Simulation summary

r2SCAN+D3(BJ) run on intermetallic SrCu in Pnma, #62 finished: density of electronic states g(E) within roughly 0.4 eV on either side of the Fermi level = 0.532 states/eV per atom
r2SCAN meta-GGA run on Hf₅ZrSn₂Ge (hafnium zirconium tin germanide) in Amm2, #38 finished: density of electronic states g(E) within roughly 0.4 eV on either side of the Fermi level = 0.422 states/eV per atom
r2SCAN+D3(BJ) run on Ti₃C₂As in P6₃/mmc, #194, fluorine replacing carbon, 1 out of 16 finished: density of electronic states g(E) within roughly 0.4 eV on either side of the Fermi level = 0.403 states/eV per atom
r2SCAN meta-GGA run on intermetallic TiCu₃Zn₄ in P4/mmm, #123, iron replacing copper (site 3 of 3), 1 out of 12 finished: density of electronic states g(E) within roughly 0.4 eV on either side of the Fermi level = 0.427 states/eV per atom, spin polarisation in the vicinity of the Fermi level = -8.26 %, total magnetization of the cell = 7.76 μB, maximum local spin moment = 2.984 μB
r2SCAN meta-GGA run on Ba4CaSn3O12 in Im-3m, neutral Sn vacancy, 40-atom cell finished: density of electronic states g(E) within roughly 0.4 eV on either side of the Fermi level = 0.937 states/eV per atom
DFT (PBEsol) run on intermetallic PdAg₃ in P6₃/mmc, #194, neutral palladium antisite on the silver site, 24 atoms/cell (remark: doubtful) finished: density of electronic states g(E) within roughly 0.4 eV on either side of the Fermi level = 0.332 states/eV per atom
DFT (PBEsol) run on intermetallic AuAg₂In in I4̄m2, #119, cadmium replacing indium, 1 out of 8 finished: density of electronic states g(E) within roughly 0.4 eV on either side of the Fermi level = 0.302 states/eV per atom
r2SCAN meta-GGA run on BaCo₂S₃ (barium cobalt sulfide) in Cmcm, #63, nitrogen replacing sulfur (4-fold site), 1 out of 12 finished: density of electronic states g(E) within roughly 0.4 eV on either side of the Fermi level = 0.420 states/eV per atom, spin polarisation in the vicinity of the Fermi level = -27.68 %, total magnetization of the cell = 18.45 μB, maximum local spin moment = 2.188 μB